{"formula": "tetragonal Y₄Sb₃Te₅", "sg": "P-42m", "xc": "Ziman's formula (on r²SCAN's electron-phonon coupling, with PBEsol's spin-orbit correction)", "phonon-limited TCR at 300 K (r2SCAN, including any SOC correction) [% per K]": 0.349}
{"formula": "triclinic Li₃NiIr₅Zn", "sg": "P1", "case": "(001) slab", "xc": "r2SCAN", "surface energy per unit area [J m⁻²]": 1.77}